Calculated properties

rev-vdW-DF2 run on PtSe4W in P2/m, monoclinic finished: calculated energy band gap = 0.00 eV